Calculated properties

At the PBE+D3 level, a neutral Cd-on-Zn antisite defect (CdZn) in ordered Zn0.25Cd0.75Te (#215) (32-atom cell, from the pure elements) (remark: doubtful: it includes the strain energy of another functional's geometry) shows an E_f of 0.10 eV.